Computed values

When B diffusion along the Mo(110)/β-Si3N4(0001) coincidence interface (matched at 15:2 surface cells, rotated by 19.5°, Si3N4 strained by 3.6% and 1.5%) is calculated with DFT-PBEsol (remark: the same calculation in r2SCAN missed its lab check; an idealized interface), the excess energy of B on a substitutional site over the most favorable B configuration there is 0.60 eV. When B migration along the coincidence-lattice interface of Ir(111) with Si-terminated 3C-SiC(111) (matched at 4:3 surface cells, rotated by 30°, SiC strained by 1.9% and 1.9%) is calculated with DFT-r2SCAN (remark: this method missed its lab check; an idealized interface), the excess energy of B on a substitutional site over the most favorable B configuration there is 1.15 eV and the relative stability of the B interstitial (energy above the lowest-energy B state there) is 0.00 eV. We ran DFT-PBEsol on migration of B atoms through the bulk ruthenium lattice (remark: the same calculation in r2SCAN missed its lab check) and found that its excess energy of B on a substitutional site over the most favorable B configuration there is 1.00 eV and its relative stability of the B interstitial (energy above the lowest-energy B state there) is 0.00 eV.